First-principles data

MEAM (force field) gives Nb6Fe7 mu phase (biaxially strained by +1% in the (0001) plane) a mean atomic volume of 15 Å³ per atom.